Computed values

Zr3Nb5C4N4 (P1), neutral Zr vacancy (next to 4 C and 2 N), 32-atom cell by r2SCAN+SOC -> density of states within about 0.4 eV of the Fermi level 0.330 states/eV per atom
Co4TaYB4 (P4/mmm, tetragonal) by PBEsol -> density of states within about 0.4 eV of the Fermi level 0.540 states/eV per atom
YZn2Al2 (I4/mmm), In substituting for Al, 25% In by GAM -> density of states within about 0.4 eV of the Fermi level 0.264 states/eV per atom
TiWMo2Si8 (P4/mmm), neutral W vacancy, 48-atom cell by optB88-vdW -> density of states within about 0.4 eV of the Fermi level 0.277 states/eV per atom
BiPd7As2 (Fmmm, orthorhombic) by mTASK -> density of states within about 0.4 eV of the Fermi level 0.411 states/eV per atom
Al3NiFe2 (P4/mmm, tetragonal), zinc-for-aluminum substitution (ZnAl) (next to 6 Al, 4 Fe and 4 Ni), 1 in 12 by r2SCAN -> density of states within about 0.4 eV of the Fermi level 0.669 states/eV per atom, spin polarisation near the Fermi level -48.38 %, net spin moment of the cell 5.085 μB, largest spin moment on one atom 1.129 μB
Ni6Pt2FeMn3 (Pmm2, orthorhombic), silver-for-manganese substitution (AgMn) (next to 1 Fe, 8 Ni and 3 Pt), 1 in 6 by r2SCAN -> density of states within about 0.4 eV of the Fermi level 0.635 states/eV per atom, spin polarisation near the Fermi level -32.75 %, net spin moment of the cell 33.65 μB, largest spin moment on one atom 3.736 μB
InPd2Y2 (P4/mbm, tetragonal), lithium-for-palladium substitution (LiPd), 1 in 12 by PBEsol -> density of states within about 0.4 eV of the Fermi level 0.612 states/eV per atom